Simulation summary

formula; symmetry; case; functional; remark; result; lab value
Ag5Pd; #155; -; AM05; -; electronic DOS in a window of about ±0.2 eV centered on the Fermi energy 0.291 states/eV per atom; -
BaZn4Si3; #123; -; PET-OMat-S (machine-learned potential); -; "shear modulus (VRH average) 42.20 GPa; polycrystalline Young's modulus (Hill) 103.8 GPa; elastic constant C11 110.7 GPa; elastic constant C12 42.80 GPa; elastic constant C13 37.87 GPa; elastic constant C33 117.6 GPa"; -
PtCuAl4; R-3m; -; hybrid DFT (HSE06); without LO-TO splitting; highest-frequency Γ mode without LO–TO splitting 293 cm^-1; -
Nb5Mo3; #123; +2% biaxial strain in the (100) plane, other dimensions held; SevenNet-l3i5 (machine-learned potential); without LO-TO splitting; highest-frequency Γ mode without LO–TO splitting 181 cm^-1; -
SrCa2O3; #164; at 4 GPa; DFT (PBEsol); -; "lowest Γ-point phonon frequency excluding acoustic modes (imaginary reported as negative) 126.7 cm^-1; average κL at 300 K 11.55 W/mK; lattice thermal conductivity perpendicular to the c axis at 300 K 12.37 W/mK; lattice thermal conductivity parallel to c (300 K) 9.910 W/mK; mean κ_lat of the monoisotopic crystal at T = 300 K 11.70 W/mK"; -
Mn2As3P5; #1; -; DFT (r2SCAN); -; "highest Γ-point phonon frequency of the simulation cell 462.8 cm^-1; ΔH_mix relative to MnP4 (P-1) and MnAs4 (P-1) 55.98 meV atom⁻¹"; -
Cd5SeTe4; #160; -3% biaxial strain in the (0001) plane, other dimensions held; hybrid DFT (HSE06); -; "mean nearest-neighbour distance 2.731 Å; shortest Te–neighbor distance in the first coordination shell 2.769 Å; d_max from Te to its first coordination shell 2.800 Å"; -
Ra2MgF6; #139; -; DFT (r2SCAN); -; total (electronic + ionic) dielectric constant 11.3; -
Hf2TaN2; #160; -; DFT (r2SCAN); -; "electronic DOS in a window of about ±0.2 eV centered on the Fermi energy 0.356 states/eV per atom; orientationally averaged unscreened plasma frequency 2.962 eV; ωp (basal plane) 3.011 eV; unscreened plasma frequency along c 2.862 eV; orientationally averaged ρλ figure of merit 21.00 10⁻¹⁶ Ω m²; basal-plane ρλ 20.66 10⁻¹⁶ Ω m²"; -
Zr3Cd; Pm-3m; -; DFT (r2SCAN); -; cell volume per atom 22.1 Å³ per atom; -
tetragonal yttrium orthoniobate; -; -1.5% uniaxial strain along [001]; r²SCAN+D3(BJ); without LO-TO splitting; highest-frequency Γ mode without LO–TO splitting 802 cm^-1; unstrained YNbO4 (M fergusonite (monoclinic), C2/c): highest zone-centre phonon = 832 cm⁻¹ (Raman-active modes only, Raman spectroscopy)
MgHfO3; R3c; -; N12; -; formation energy -3.17 eV per atom; -
GeSi2; #141; at 1.5 GPa; GFN1-xTB (tight binding); doubtful: the gap is so narrow that the bands may be crossed or inverted; calculated band-gap energy 0.14 eV; -
NaGeO6I; #149; -3% biaxial strain in the (0001) plane; DFT (PBEsol); without LO-TO splitting; highest-frequency Γ mode without LO–TO splitting 714 cm^-1; -
BaMg2Au; #160; -; DFT (PBEsol); -; bulk modulus B0 32 GPa; -
TaSi; #62; +1% uniaxial strain along [001]; SevenNet-0 (machine-learned potential); without LO-TO splitting; highest-frequency Γ mode without LO–TO splitting 378 cm^-1; -
La3CuGe3; #44; -3% biaxial strain in the (001) plane; DFT (PBEsol); without LO-TO splitting; highest-frequency Γ mode without LO–TO splitting 255 cm^-1; -
CsMgSbBr6; #149; -; hybrid DFT (HSE06); -; calculated lowest direct bandgap 3.853 eV; -
TaZnGaMg; #119; -; PBEsol+SOC; doubtful: it includes the strain energy of another functional's geometry; formation energy 0.11 eV per atom; -
A15 Cr3Pt; #223; -; AM05; -; calculated band-gap energy 0.00 eV; -
VNb3; #123; -; hybrid DFT (HSE06); -; formation energy 0.07 eV per atom; -
Ru3Mo3N4; #99; -; PET-OMat-S (machine-learned potential); -; lowest Γ-point phonon frequency excluding acoustic modes (imaginary reported as negative) -100.4 cm^-1; -
Ba2La4SO7; #160; +3% biaxial strain in the (0001) plane; PET-OMAD-S+D3(BJ) (machine-learned potential); -; cell volume per atom 20.9 Å³ per atom; -
LaScSe3; #62; -; DD-RSH-CAM; -; calculated lowest direct bandgap 2.618 eV; -